Simulation summary

Formula  Symmetry  System  Theory  Result
(001)-oriented La₂AsSe surface  I4₁/amd  9.1 Å film  HSE06  N(E) within ~0.2 eV of E_F 0.344 states/eV per atom
Hf₂Zr₂VSe₁₀  C2/m  two-dimensional structure, 2 layers  r²SCAN  N(E) within ~0.2 eV of E_F 0.192 states/eV per atom; spin polarization ratio near the Fermi energy 59.65 %; maximum atom-resolved spin moment 1.353 μ_B